First-principles data

Within r2SCAN+rVV10, Gd/Ta co-substituted anatase TiO2 with 1 Gd and 1 Ta on the Ti sublattice per 16 f.u. (space group P1, fully optimized lattice, most stable atomic arrangement found) (remark: not checked against measurements) is found to have a maximum O displacement from the ideal position of 0.29 Å.
Titanium-site iridium in tetragonal TiSrO3 (I4/mcm) (charge +2, spin 3/2, about C1 symmetry, nucleus: O with 2 Ti at 1.91 to 2.01 Å and 2 Sr at 2.70 to 2.72 Å, 4.31 Å from the atom with the most spin, mean of 6 alike) was studied in r2SCAN on HSE06 geometries (remark: some of the distortion may be the host's own), where its ¹⁷O quadrupole coupling constant equals -0.81 MHz and its ∫(ρ↑ − ρ↓) dV over the atom's Voronoi cell equals 0.009 electrons.
A C atom (in C2H5; bonded to 2 H and C, and to Si of the surface; one of 2 alike) of reacted GaEt3 (split into C2H5Ga (on N) and 2 × C2H5 (on Si)) on bare (0001) β-Si3N4 (0.67 nm⁻² coverage) was studied in r2SCAN ΔSCF on r2SCAN+rVV10 geometries (remark: its lab check passed, but had no case like this; the surface is metastable, as it has a lower form; other products may be lower), where its BE(C 1s) relative to E_vac of the surface prior to adsorption (single-line experimental calibration) equals 289.12 eV.
An interstitial zinc atom in c-BN (neutral defects at 1e20 cm⁻³) was studied in r2SCAN + T-matrix and Boltzmann transport (remark: this method missed its lab check), where its average defect scattering rate of 3 THz phonons from the force-constant difference alone equals 2.3 ns⁻¹, its average defect scattering rate of 4 THz phonons from the force-constant difference alone equals 11 ns⁻¹, its average defect scattering rate of 6 THz phonons from the force-constant difference alone equals 260 ns⁻¹, its average defect scattering rate of 8 THz phonons from the force-constant difference alone equals 150 ns⁻¹, its average defect scattering rate of 12 THz phonons from the force-constant difference alone equals 220 ns⁻¹ and its average defect scattering rate of 16 THz phonons from the force-constant difference alone equals 220 ns⁻¹.
Within optB88-vdW//rev-vdW-DF2, IrF6 on Ir(211) with 5.5 preadsorbed H atoms per nm² (slab area 1.09 × 10⁻¹⁴ cm² per cell) (remark: the same calculation in rev-vdW-DF2 missed its lab check on clean surfaces; an adsorbed state may be short-lived; it binds differently on the clean surface) is found to have a change in E_ads with respect to the pristine surface (positive = less strongly bound) of 0.80 eV.
Within harmonic transition-state theory on optB88-vdW//rev-vdW-DF2, the reaction ZrBr* → Zr* + Br* on Si-terminated ZrSi2(021) (axes c < a < b) (remark: the same calculation in rev-vdW-DF2 missed its lab check on barriers) is found to have a log₁₀ of the forward rate constant kf (s⁻¹) at 200 °C of -0.1, a log₁₀ of the forward rate constant kf (s⁻¹) at 300 °C of 2.1, a log₁₀ of the forward rate constant kf (s⁻¹) at 400 °C of 3.6 and a base-10 logarithm of the per-site reverse rate constant in s⁻¹ at 300 °C and unit coverages of 8.1.
Silicon-site copper in 4H-SiC (P6_3mc) (polytype: 4H, site: Si (hexagonal), charge: -2, unpaired electrons: 1, defect conc.: 1E20/cm³, free-carrier scattering: not included) was studied in r2SCAN + T-matrix and Boltzmann transport (remark: this method missed its lab check on dopants that give free carriers; leaves out scattering by the defect's spin or reorientation; rough, as its electronic state depends on the k-points; sensitive to a small gap between the defect's levels), where its ⟨τph-def⁻¹⟩ at 2 THz (mass difference only) equals 0.13 ns⁻¹, its ⟨τph-def⁻¹⟩ at 3 THz (mass difference only) equals 0.76 ns⁻¹, its ⟨τph-def⁻¹⟩ at 4 THz (mass difference only) equals 3.2 ns⁻¹, its ⟨τph-def⁻¹⟩ at 6 THz (mass difference only) equals 48 ns⁻¹, its ⟨τph-def⁻¹⟩ at 8 THz (mass difference only) equals 130 ns⁻¹ and its ⟨τph-def⁻¹⟩ at 12 THz (mass difference only) equals 52 ns⁻¹.
Within ωB97M-V/C-PCM//B3LYP-D4, the F⁻-assisted reaction Si(OSiH3)3-OH + H2O (aq, Si-O cleavage, SiO2 cluster model) (3 added explicit waters, c(etchant) = 1 mol/L, along the associative path) (remark: this method missed its lab check; the change with temperature is unreliable) is found to have a log10 of the pseudo-first-order Eyring rate constant per bond in s⁻¹ at 80 °C and 1 mol/L etchant of 0.8.
Within ωB97X-D3(BJ), the product complex of the gas-phase silylation Ti(CH3CH(CH3)O)4 + Si2H6 → Ti(CH3CH(CH3)O)3(SiH3) + SiH3OCH(CH3)2 (in the singlet electronic state) is found to have a Si–O distance (bond formed in the reaction) of 1.73 Å and a Mayer bond order of the Si–O bond formed in the reaction of 0.80.
Vacancy-assisted tin migration in hexagonal Ti3SiC2 (P6_3/mmc) (on the Si sublattice, in a pair with one Si vacancy) was studied in optB86b-vdW on r2SCAN geometries (remark: the same calculation in r2SCAN missed its lab check; diffusion in real samples may be far faster), where its diffusion activation energy at the equilibrium vacancy concentration, bulk Si reference equals 3.13 eV.
Within ωB97M-V//r2SCAN+rVV10, the reaction Ga(CH3)3(g) → Ga(CH3)2* + CH3* (dissociative adsorption; Ga(CH3)2 goes to the As atom and CH3 to the Ga atom) at two bonded surface atoms (bare Ga and bare As) on clean (2×2)-reconstructed GaAs(111)A surface (slab model with a 1.66 nm² lateral cell) (remark: not checked against measurements) is found to have a reactant adsorption energy (negative if bound) of -0.72 eV and a reaction energy from separated reactants to product of -1.19 eV.
cubic ScN (Fm-3m) (under [110] uniaxial tensile stress) was studied in DFT-PBEsol (remark: not checked against measurements; in r2SCAN an instability sets in before the peak), where its nominal tensile strain at the stress maximum equals 30 %.